Calculated properties

compound & space group & functional & remark & ΔH_mix relative to NiGe (Pnma) and PdGe (Pnma) [meV atom⁻¹] \\
\hline
NiPdGe2 & Pmn21 & SG4 & doubtful: it includes the strain energy of another functional's geometry & 39.72 \\